First-principles data

Y2PdGa [P21/m] by linear response in r2SCAN -> λ 0.41
ScZr4N5 [I4/m] by linear response in r2SCAN -> λ 0.65
triclinic V₅C₂ [P1̄, triclinic] by linear response in PBEsol -> λ 0.37
orthorhombic ZrTi₂Ni [Cmcm, orthorhombic], spin-orbit: if heavy by linear response in r2SCAN -> λ 0.808
orthorhombic V₃GaC [Cmcm, orthorhombic] by linear response in PBEsol -> λ 0.42
Sc3SbSe2 [C2/c] by linear response in r2SCAN -> λ 0.48
tetragonal CaRuGe [P4/nmm, tetragonal] by linear response in r2SCAN -> λ 0.21
orthorhombic NdNiSi₂ [Cmcm, orthorhombic] by linear response in r2SCAN -> λ 0.389
tetragonal La₅As₄Br [I4/m, tetragonal] by linear response in r2SCAN -> λ 0.23
trigonal indium(I) selenide [P3̄m1, trigonal] by linear response in r2SCAN -> λ 0.70
tetragonal Sc₄ZrN₅ [I4/mmm, tetragonal] by linear response in r2SCAN -> λ 0.29
tetragonal Ti₆C₂N [P4₂/mnm, tetragonal] by linear response in r2SCAN -> λ 0.37
tetragonal strontium disilicide by linear response in PBEsol -> λ 0.36
ZrTi3N4 [Pm-3m] by linear response in r2SCAN -> λ 0.90
trigonal Sc₃AsS₂ [P3̄m1, trigonal], spin-orbit: if heavy by linear response in r2SCAN -> λ 0.50
Zr5O2 [C2/c] by linear response in r2SCAN -> λ 0.29